First-principles data

| compound | symmetry | functional | photon energy at which the direct absorption coefficient reaches 1 μm⁻¹ [eV] | computed absorption onset relative to the band gap [eV] | photon energy at which the direct absorption coefficient reaches 10 μm⁻¹ [eV] | α_direct at λ = 589 nm [per μm] | theoretical maximum power conversion efficiency of a 0.5 μm thick solar cell from direct absorption [%] |
|---|---|---|---|---|---|---|---|
| CsUTeO6 | Imma | r2SCAN shifted to the HSE06 gap | 4.60 | 1.74 | 5.77 | 0.00 | 0.1 |